Calculated properties

## (0001)-oriented crystalline SiO2 (α-quartz) with 9.7 geminal surface hydroxyls per nm², surface Si atom (bonded to 4 O; 1.0 Å below the surface's top heavy atom; one of 7 alike)
r2SCAN on r2SCAN+rVV10 geometries results
Bader charge of Si (ground state): 3.22 e
Bader charge of Si (with the core hole, counting its charge): 3.48 e

## 4H-SiC, carbon–silicon divacancy, 4H polytype, charge -2, on the Si site with 4 C at 1.88 to 1.89 Å and the C site with 4 Si at 1.88 to 1.90 Å, atom: Si with 4 C at 1.78 to 1.91 Å, 3.0 Å from the defect
DFT (r2SCAN) results
remark: the vacancy's electrons may be shared out unevenly
Bader charge of Si (ground state): 2.74 e
change in the Bader charge of Si (from the perfect crystal): 0.01 e

## pristine CoSi2(111) terminated by a complete Si–Co–Si triple layer, surface Si atom (bonded to 3 Co and 3 Si, and to C of the adsorbate; level with the adsorbate-free surface's top heavy atom; one of 2 alike) beside reacted AlMe3 (split into CH3Al (on Co and Si) and 2 × CH3 (on Si)), coverage 0.91 per nm²
r2SCAN on r2SCAN+rVV10 geometries results
remark: other products may be lower
Bader charge of Si (ground state): 1.03 e
Bader charge of Si (with the core hole, counting its charge): -0.02 e

## hydrogen-passivated Si(100)-2×1 surface with a single H on every dimer atom, surface Si atom (bonded to 3 Si, and to Si of the adsorbate; level with the adsorbate-free surface's top heavy atom) beside the adsorbed product of the step Si-H* + SiPh(OMe)3 → Si-SiPh(OMe)2* + MeOH, coverage 0.85 per nm²
r2SCAN on r2SCAN+rVV10 geometries results
remark: the product may have lower forms
Bader charge of Si (ground state): 0.07 e
Bader charge of Si (with the core hole, counting its charge): -1.50 e

## beta-Si3N4 (P63/m), vacancy of Si, charge -4
DFT (r2SCAN) results
Bader charge of Si (mean over 2 atoms 3.0 Å from the defect's centre): 3.08 e
Bader charge of Si (mean over 2 atoms 3.1 Å from the defect's centre): 3.08 e
Bader charge of N (mean over 2 atoms 3.1 Å from the defect's centre): -2.22 e
Bader charge of Si (mean over 2 atoms 3.3 Å from the defect's centre): 3.08 e
Bader charge of Si (one atom 3.4 Å from the defect's centre): 3.08 e

## hydroxylated monoclinic HfO2(-111), with 2.3 terminal OH and 2.3 bridging OH per nm², Si atom (bonded to 3 H and N; one of 2 alike) of intact adsorbed trisilylamine, coverage 0.76 per nm²
r2SCAN on r2SCAN+rVV10 geometries results
Bader charge of Si (ground state): 2.71 e
Bader charge of Si (with the core hole, counting its charge): 2.02 e
adsorbate's gain of Bader electrons with the core hole (which overstates the charge transfer): 0.17
range of the initial-state Si 2p3/2 shifts over the like atoms (highest less lowest): 0.27 eV

## pristine (010) facet of Pnma NiSi (smallest lattice constant b), surface Si atom (bonded to 4 Ni and Si, and to C of the adsorbate; level with the adsorbate-free surface's top heavy atom) beside reacted MgCp2 (split into C5H5Mg (on Ni) and C5H5 (on Ni and Si)), coverage 0.89 per nm²
r2SCAN on r2SCAN+rVV10 geometries results
remark: the thin slab distorts; the surface is metastable, as it has a lower form; other products may be lower
Bader charge of Si (ground state): 0.91 e
Bader charge of Si (with the core hole, counting its charge): -0.01 e

## Mo(110) surface with a 1/2 ML (2×1) oxygen overlayer in threefold sites, Si atom (bonded to 2 C and 2 N, and to O of the surface) of intact adsorbed SiMe2(NMe2)2, coverage 0.89 per nm²
r2SCAN on r2SCAN+rVV10 geometries results
Bader charge of Si (ground state): 2.90 e
Bader charge of Si (with the core hole, counting its charge): 2.22 e
adsorbate's gain of Bader electrons with the core hole (which overstates the charge transfer): 0.54

## Cu (Fm-3m), cleavage along a (111) plane doped with Si at Cu sites, 4.52 Si per nm² or 1 per 4 primitive cells of the plane, neutral cell, cut between atomic planes 2.06 Å apart, with Si on the relaxed surface after cleaving
DFT (r2SCAN) results
Bader charge of Si: 0.00 e
shortest Si-Cu distance: 2.526 Å
height of Si above the outermost host atom: -0.01 Å

## clean C54-TiSi2(001) slab, surface Si atom (bonded to 2 Si and 3 Ti, and to Pt of the adsorbate; 0.2 Å above the adsorbate-free surface's top heavy atom; one of 2 alike) beside intact adsorbed Pt(MeCp)Me3, coverage 0.64 per nm²
r2SCAN on r2SCAN+rVV10 geometries results
remark: the thin slab distorts; the surface is metastable, as it has a lower form; partly dissociated, with a bond stretched by over 18%; at best metastable, as a reacted form is lower
Bader charge of Si (ground state): -0.11 e
Bader charge of Si (with the core hole, counting its charge): -0.78 e
range of the initial-state Si 2p3/2 shifts over the like atoms (highest less lowest): 0.11 eV

## H/Ru(0001) (1 ML, fcc hollow), Si atom (in C6H19N2Si, which has no bond to the surface; bonded to 2 N and 2 C) of reacted SiMe2(NMe2)2 (turned into C6H19N2Si (with H from the slab, with no bond to the surface)), coverage 0.99 per nm²
r2SCAN on r2SCAN+rVV10 geometries results
remark: other products may be lower; the hole is probably overscreened in this small cell; a charge-transfer final state, so the main line may lie higher
Bader charge of Si (with the core hole, counting its charge): 2.30 e
adsorbate's gain of Bader electrons with the core hole (which overstates the charge transfer): 0.54

## bare RuAl(110), Si atom (in F3Si; bonded to 3 F, and to Ru of the surface) of reacted SiF4 (split into F3Si (on Ru) and F (on Al and Ru)), coverage 1.00 per nm²
r2SCAN on r2SCAN+rVV10 geometries results
remark: other products may be lower
Bader charge of Si (ground state): 2.45 e
Bader charge of Si (with the core hole, counting its charge): 2.15 e
adsorbate's gain of Bader electrons with the core hole (which overstates the charge transfer): 1.07

## amorphous InGaZnO4 surface with OH at an areal density of 6.9 nm⁻², Si atom (in H8NSi3; bonded to 3 H and N; one of 2 alike) of reacted trisilylamine (split into H8NSi3 (on O) and H (on Ga)), coverage 0.86 per nm²
r2SCAN on r2SCAN+rVV10 geometries results
remark: one small patch, and a learned potential made the glass; the surface is metastable, as it has a lower form; other products may be lower
Bader charge of Si (ground state): 2.73 e
Bader charge of Si (with the core hole, counting its charge): 2.09 e
adsorbate's gain of Bader electrons with the core hole (which overstates the charge transfer): 0.10
range of the initial-state Si 2p3/2 shifts over the like atoms (highest less lowest): 0.08 eV